Calculated properties

monoclinic Ag4SnSiS6 (Cm, No. 8) by PET-OMat-S (machine-learned potential) -> polycrystalline shear modulus in the Voigt-Reuss-Hill approximation 13.78 GPa, polycrystalline Young's modulus (Hill) 37.81 GPa, Poisson's ratio (Voigt–Reuss–Hill average) 0.372, speed of sound (longitudinal, polycrystalline) 3.848 km s⁻¹, aggregate shear-wave velocity VS 1.737 km s⁻¹, Debye temperature from elastic constants 204.1 K
La4SbP2S (P2/m) by PET-OMAD-S (machine-learned potential) -> polycrystalline shear modulus in the Voigt-Reuss-Hill approximation 28.14 GPa, polycrystalline Young's modulus (Hill) 74.44 GPa, Poisson's ratio (Voigt–Reuss–Hill average) 0.323, speed of sound (longitudinal, polycrystalline) 4.349 km s⁻¹, aggregate shear-wave velocity VS 2.225 km s⁻¹, Debye temperature from elastic constants 243.9 K
monoclinic PbGeBr4 (C2/m, No. 12) by rVV10 -> polycrystalline shear modulus in the Voigt-Reuss-Hill approximation 8.93 GPa, polycrystalline Young's modulus (Hill) 23.26 GPa, total-energy difference E − E_C2 1.16 meV atom⁻¹, Poisson's ratio (Voigt–Reuss–Hill average) 0.303
tetragonal MnPdP (P4/nmm, No. 129) by MACE-MPA-0 (machine-learned potential) -> polycrystalline shear modulus in the Voigt-Reuss-Hill approximation 38.69 GPa, polycrystalline Young's modulus (Hill) 103.3 GPa, elastic stiffness coefficient c11 152.5 GPa, elastic stiffness coefficient c12 80.16 GPa, elastic stiffness coefficient c13 66.03 GPa, elastic stiffness coefficient c33 212.1 GPa
NaBaSrO6At (F-43m) by PET-MAD-S 1.6 (machine-learned potential) -> polycrystalline shear modulus in the Voigt-Reuss-Hill approximation 53.81 GPa, polycrystalline Young's modulus (Hill) 133.3 GPa, elastic stiffness coefficient c11 178.1 GPa, elastic stiffness coefficient c12 38.76 GPa, elastic stiffness coefficient c44 45.22 GPa, Poisson's ratio (Voigt–Reuss–Hill average) 0.239
AlTeS (P21/c) by PET-OMAD-S (machine-learned potential) -> polycrystalline shear modulus in the Voigt-Reuss-Hill approximation 17.77 GPa, polycrystalline Young's modulus (Hill) 47.74 GPa, Poisson's ratio (Voigt–Reuss–Hill average) 0.343, speed of sound (longitudinal, polycrystalline) 4.036 km s⁻¹, aggregate shear-wave velocity VS 1.972 km s⁻¹, Debye temperature from elastic constants 233.2 K
orthorhombic Mg6Zn4CdSi (Cmmm, No. 65) by PET-MAD-S 1.6 (machine-learned potential) -> polycrystalline shear modulus in the Voigt-Reuss-Hill approximation 14.10 GPa, polycrystalline Young's modulus (Hill) 38.90 GPa, Poisson's ratio (Voigt–Reuss–Hill average) 0.379, speed of sound (longitudinal, polycrystalline) 4.137 km s⁻¹, aggregate shear-wave velocity VS 1.825 km s⁻¹, Debye temperature from elastic constants 234.5 K
triclinic CuPtF6 (P-1, No. 2) by SevenNet-0 (machine-learned potential) (remark: doubtful) -> polycrystalline shear modulus in the Voigt-Reuss-Hill approximation 11.21 GPa, polycrystalline Young's modulus (Hill) 30.17 GPa, Poisson's ratio (Voigt–Reuss–Hill average) 0.346, speed of sound (longitudinal, polycrystalline) 2.829 km s⁻¹, aggregate shear-wave velocity VS 1.374 km s⁻¹, Debye temperature from elastic constants 195.4 K
Nb4Mn4Ni4Tl3Ga (P-43m), on the lattice of Nb4Mn4Ni4Al3Ga by MACE-MPA-0 (machine-learned potential) -> polycrystalline shear modulus in the Voigt-Reuss-Hill approximation 80.93 GPa, polycrystalline Young's modulus (Hill) 217.2 GPa, elastic stiffness coefficient c11 292.3 GPa, elastic stiffness coefficient c12 197.4 GPa, elastic stiffness coefficient c44 115.8 GPa, Poisson's ratio (Voigt–Reuss–Hill average) 0.342
tetragonal Na2Zn7Al (P-4m2, No. 115) by SevenNet-0 (machine-learned potential) -> polycrystalline shear modulus in the Voigt-Reuss-Hill approximation 7.32 GPa, polycrystalline Young's modulus (Hill) 20.75 GPa, elastic stiffness coefficient c11 41.43 GPa, elastic stiffness coefficient c12 40.45 GPa, elastic stiffness coefficient c13 39.34 GPa, elastic stiffness coefficient c33 70.36 GPa
Mg2GeS4 (Fd-3m) by GGA-PBEsol -> polycrystalline shear modulus in the Voigt-Reuss-Hill approximation 36.72 GPa, polycrystalline Young's modulus (Hill) 94.89 GPa, elastic stiffness coefficient c11 112.4 GPa, elastic stiffness coefficient c12 57.81 GPa, elastic stiffness coefficient c44 44.77 GPa
orthorhombic CdMn2O4 (Imma, No. 74) by PET-OMat-S (machine-learned potential) -> polycrystalline shear modulus in the Voigt-Reuss-Hill approximation 38.28 GPa, polycrystalline Young's modulus (Hill) 103.5 GPa, Poisson's ratio (Voigt–Reuss–Hill average) 0.352, speed of sound (longitudinal, polycrystalline) 5.564 km s⁻¹, aggregate shear-wave velocity VS 2.662 km s⁻¹, Debye temperature from elastic constants 383.3 K
Mn3Fe4 (I4/mmm) by MACE-MPA-0 (machine-learned potential) -> polycrystalline shear modulus in the Voigt-Reuss-Hill approximation 78.59 GPa, polycrystalline Young's modulus (Hill) 189.7 GPa, elastic stiffness coefficient c11 157.9 GPa, elastic stiffness coefficient c12 81.85 GPa, elastic stiffness coefficient c13 85.62 GPa, elastic stiffness coefficient c33 149.5 GPa
Mg2ZnSnO4 (C2/m) by MACE-MPA-0 (machine-learned potential) -> polycrystalline shear modulus in the Voigt-Reuss-Hill approximation 39.55 GPa, polycrystalline Young's modulus (Hill) 97.78 GPa, Poisson's ratio (Voigt–Reuss–Hill average) 0.236, speed of sound (longitudinal, polycrystalline) 4.702 km s⁻¹, aggregate shear-wave velocity VS 2.763 km s⁻¹, Debye temperature from elastic constants 399.5 K
cubic SmAgO3 (Pm-3m, No. 221) by PET-OMat-S (machine-learned potential) -> polycrystalline shear modulus in the Voigt-Reuss-Hill approximation 40.81 GPa, polycrystalline Young's modulus (Hill) 112.4 GPa, elastic stiffness coefficient c11 290.4 GPa, elastic stiffness coefficient c12 82.74 GPa, elastic stiffness coefficient c44 19.24 GPa, Poisson's ratio (Voigt–Reuss–Hill average) 0.377
orthorhombic Sc5Sb4Se (Immm, No. 71) by MACE-MPA-0 (machine-learned potential) -> polycrystalline shear modulus in the Voigt-Reuss-Hill approximation 42.18 GPa, polycrystalline Young's modulus (Hill) 103.7 GPa, Poisson's ratio (Voigt–Reuss–Hill average) 0.229, speed of sound (longitudinal, polycrystalline) 4.744 km s⁻¹, aggregate shear-wave velocity VS 2.812 km s⁻¹, Debye temperature from elastic constants 318.7 K
tetragonal Co3Pd2 (P4/mmm, No. 123), at the lattice parameters of Co3Ni2 by MACE-MPA-0 (machine-learned potential) -> polycrystalline shear modulus in the Voigt-Reuss-Hill approximation 170.9 GPa, polycrystalline Young's modulus (Hill) 456.5 GPa, elastic stiffness coefficient c11 771.1 GPa, elastic stiffness coefficient c12 263.4 GPa, elastic stiffness coefficient c13 370.3 GPa, elastic stiffness coefficient c33 609.4 GPa
monoclinic Pb4Sn2S3Se3 (Cm, No. 8) by GGA-PBEsol -> polycrystalline shear modulus in the Voigt-Reuss-Hill approximation 28.28 GPa, polycrystalline Young's modulus (Hill) 71.30 GPa, Poisson's ratio (Voigt–Reuss–Hill average) 0.261, speed of sound (longitudinal, polycrystalline) 3.453 km s⁻¹, aggregate shear-wave velocity VS 1.964 km s⁻¹
BaNdPt4 (F-43m) by MACE-MPA-0 (machine-learned potential) -> polycrystalline shear modulus in the Voigt-Reuss-Hill approximation 38.66 GPa, polycrystalline Young's modulus (Hill) 104.9 GPa, elastic stiffness coefficient c11 161.6 GPa, elastic stiffness coefficient c12 102.7 GPa, elastic stiffness coefficient c44 46.39 GPa, Poisson's ratio (Voigt–Reuss–Hill average) 0.357
tetragonal YSbO4 (I4_1/amd, No. 141) by GGA-PBEsol -> polycrystalline shear modulus in the Voigt-Reuss-Hill approximation 45.13 GPa, polycrystalline Young's modulus (Hill) 121.4 GPa, elastic stiffness coefficient c11 216.0 GPa, elastic stiffness coefficient c12 57.03 GPa, elastic stiffness coefficient c13 92.39 GPa
Cd6HgS7 (R3m) by PET-OMAD-S+D3(BJ) (machine-learned potential) -> polycrystalline shear modulus in the Voigt-Reuss-Hill approximation 15.13 GPa, polycrystalline Young's modulus (Hill) 42.10 GPa, elastic stiffness coefficient c11 90.77 GPa, elastic stiffness coefficient c12 54.45 GPa, elastic stiffness coefficient c13 49.29 GPa, elastic stiffness coefficient c33 95.78 GPa
triclinic GaNbO4 (P1, No. 1), ordered P1 structure with 65% unlike-atom pairs by MACE-MPA-0 (machine-learned potential) -> polycrystalline shear modulus in the Voigt-Reuss-Hill approximation 45.73 GPa, polycrystalline Young's modulus (Hill) 123.1 GPa, ω_max(Γ) of the simulation cell 911.9 cm-1, energy relative to the C2/m ordering 54.61 meV atom⁻¹, Poisson's ratio (Voigt–Reuss–Hill average) 0.346, speed of sound (longitudinal, polycrystalline) 6.404 km s⁻¹
tetragonal CdZn3Se4 (I-42m, No. 121) by Stillinger-Weber (force field) -> polycrystalline shear modulus in the Voigt-Reuss-Hill approximation 29.51 GPa, polycrystalline Young's modulus (Hill) 76.72 GPa, elastic stiffness coefficient c11 97.83 GPa, elastic stiffness coefficient c12 50.00 GPa, elastic stiffness coefficient c13 46.51 GPa, elastic stiffness coefficient c33 93.72 GPa
α-cristobalite GeO2 (P4_12_12, No. 92) by r²SCAN -> polycrystalline shear modulus in the Voigt-Reuss-Hill approximation 25.72 GPa, polycrystalline Young's modulus (Hill) 54.32 GPa, elastic stiffness coefficient c11 48.52 GPa, elastic stiffness coefficient c12 2.62 GPa, elastic stiffness coefficient c13 9.58 GPa [observed: GeO2 (amorphous, glass): Young's modulus 43.3 GPa; GeO2 (amorphous, vitreous): shear modulus 18.1 GPa (298 K)]
trigonal P2Te3 (P-3m1, No. 164), at the lattice parameters of As2Te3 by r2SCAN+D3(BJ) -> polycrystalline shear modulus in the Voigt-Reuss-Hill approximation 13.66 GPa, polycrystalline Young's modulus (Hill) 31.69 GPa, Poisson's ratio (Voigt–Reuss–Hill average) 0.160
orthorhombic Hf2BAs (Cmcm, No. 63) by PET-OMAD-S (machine-learned potential) -> polycrystalline shear modulus in the Voigt-Reuss-Hill approximation 82.01 GPa, polycrystalline Young's modulus (Hill) 203.8 GPa, Poisson's ratio (Voigt–Reuss–Hill average) 0.243, speed of sound (longitudinal, polycrystalline) 4.547 km s⁻¹, aggregate shear-wave velocity VS 2.650 km s⁻¹, Debye temperature from elastic constants 349.2 K
triclinic Sc4SiGe3 (P-1, No. 2), ordered P-1 structure with 50% unlike-atom pairs by PET-OMAD-S (machine-learned potential) -> polycrystalline shear modulus in the Voigt-Reuss-Hill approximation 63.58 GPa, polycrystalline Young's modulus (Hill) 156.1 GPa, ω_max(Γ) of the simulation cell 339.6 cm-1, energy relative to the Cm ordering -0.198 meV atom⁻¹, Poisson's ratio (Voigt–Reuss–Hill average) 0.228, speed of sound (longitudinal, polycrystalline) 6.113 km s⁻¹
monoclinic NiAg2CuSn4 (C2/m, No. 12) by SevenNet-l3i5 (machine-learned potential) -> polycrystalline shear modulus in the Voigt-Reuss-Hill approximation 16.11 GPa, polycrystalline Young's modulus (Hill) 44.52 GPa, Poisson's ratio (Voigt–Reuss–Hill average) 0.382, speed of sound (longitudinal, polycrystalline) 3.260 km s⁻¹, aggregate shear-wave velocity VS 1.426 km s⁻¹, Debye temperature from elastic constants 173.0 K
rhombohedral K5CuP2 (R-3m, No. 166) by GGA-PBEsol -> polycrystalline shear modulus in the Voigt-Reuss-Hill approximation 8.58 GPa, polycrystalline Young's modulus (Hill) 22.69 GPa, elastic stiffness coefficient c11 39.35 GPa, elastic stiffness coefficient c12 17.70 GPa, elastic stiffness coefficient c13 5.51 GPa
hexagonal MgYAg2 (P6_3/mmc, No. 194) by MACE-MPA-0 (machine-learned potential) -> polycrystalline shear modulus in the Voigt-Reuss-Hill approximation 28.89 GPa, polycrystalline Young's modulus (Hill) 75.34 GPa, elastic stiffness coefficient c11 98.09 GPa, elastic stiffness coefficient c12 45.13 GPa, elastic stiffness coefficient c13 42.73 GPa, elastic stiffness coefficient c33 121.0 GPa
cubic Ti7InN2 (Fm-3m, No. 225) by MACE-MPA-0 (machine-learned potential) -> polycrystalline shear modulus in the Voigt-Reuss-Hill approximation 70.48 GPa, polycrystalline Young's modulus (Hill) 179.5 GPa, elastic stiffness coefficient c11 194.6 GPa, elastic stiffness coefficient c12 100.6 GPa, elastic stiffness coefficient c44 92.54 GPa, Poisson's ratio (Voigt–Reuss–Hill average) 0.273
HfV2C2 (R-3m) by MACE-MPA-0 (machine-learned potential) -> polycrystalline shear modulus in the Voigt-Reuss-Hill approximation 100.9 GPa, polycrystalline Young's modulus (Hill) 261.4 GPa, elastic stiffness coefficient c11 380.4 GPa, elastic stiffness coefficient c12 97.03 GPa, elastic stiffness coefficient c13 141.3 GPa, elastic stiffness coefficient c33 396.3 GPa